## 3C-SiC, Mo substitutional on Si, net spin 0 μB at charge +2 and 1 μB at charge +1
HISS results
mass-weighted displacement ΔQ between charge states +2 and +1: 0.61 amu^½ Å
max. atomic displacement, +2/+1: 0.05 angstrom

## tantalum aluminum carbide (Ta2AlC) (P63/mmc), V_Al–Cl complex, Cl next to 3 Ta, including the vacancy's formation, Cl taken from HCl with release of H2, removed Al referred to the pure element
RPBE on rescaled r2SCAN geometries results
remark: not checked against measurements
solution energy without ZPE correction: 3.69 eV
solution energy E_sol with r²SCAN ZPE: 3.70 eV

## (0001)-oriented beta-Si3N4 with surface concentrations of 6.0 NH2/nm2 and 6.0 NH/nm2, reaction N-SiH(NMe2)2* + NH3 + NH3 → N-SiH(NH2)(NMe2)* + HNMe2 + NH3 (co-reactant's ligand exchange; following N-H* + SiH(NMe2)3 → N-SiH(NMe2)2* + HNMe2; the grafted Si is bonded to one NH of the surface), 1.50 nm² cell
transition-state theory on r2SCAN+rVV10 results
remark: this method missed its lab check on barriers
log10 of the rate constant (s⁻¹) for reaction from the adsorbed state at 100 °C: -10.3
log10 of the rate constant (s⁻¹) for reaction from the adsorbed state at 200 °C: -6.2
log10 of the rate constant (s⁻¹) for reaction from the adsorbed state at 300 °C: -3.6
log10 of the rate constant (s⁻¹) for reaction from the adsorbed state at 400 °C: -1.8

## reaction Cu(dmap)2* → Cu(dmap)* + dmap* on Al-terminated θ-CuAl2(001) precovered with 2.7 CH3CH(CH2)CH3 per nm², 1.83 nm² cell, dmap: 1-dimethylamino-2-propoxide
r2SCAN+rVV10//rev-vdW-DF2 results
remark: the same calculation in rev-vdW-DF2 missed its lab check on clean surfaces' barriers; the surface itself rearranges; the layer rearranges into a higher form than its reference, and a lower one may exist; the search may have missed a lower arrangement of the layer
intrinsic activation energy of the surface step, from the adsorbed reactant: 0.10 eV

## B substituting for Si at the coincidence interface of tetragonal MoSi2(110) with Ti-terminated TiN(111), one solute atom per 0.71 nm², matched at 4:9 surface cells, rotated by 0.1°, TiN strained by 0.9% and 0.6%
r²SCAN results
remark: not checked against measurements; an idealized interface, with no sites tried inside the TiN; the conductor would break within itself first
free-surface segregation energy (substitutional, bulk MoSi2 reference, solute on the MoSi2 fracture face, negative = binding): -0.32 eV

## c-BN, Si substitutional on B adjacent to a C substitutional on N, charge +1, spin 1/2, about C3v symmetry, nucleus: N with 4 B at 1.56 Å, 4.95 Å from the atom with the most spin, mean of 3 alike
r2SCAN on HSE06 geometries results
remark: probably depends on the cell's size; in a test radical the isotropic part was over 25% off the all-electron value
a_iso(¹⁴N): 1.34 MHz
axial part b of the ¹⁴N hyperfine interaction (A∥ = a_iso + 2b): 1.01 MHz

## an O vacancy holding one H in amorphous Ga-Zn oxide (Ga:Zn = 2:1), mean over 4 sites with 2 Ga + 2 Zn around the site
HSE results
remark: a learned potential made the glass; not checked against measurements; the RPA puts such levels lower in energy; some of its traps are shallow in r2SCAN, and may ionise in a larger cell
energy of the conduction band minimum relative to the (+1/-1) transition level, after any downhill hop at each charge: -0.47 eV

## α-Al2O3 (R-3c), C on Al's site next to Si on Al's site, charge 0, atom: Si with 6 O at 1.76 to 1.87 Å, part of the defect
r²SCAN results
ground-state q_Bader(Si): 3.22 e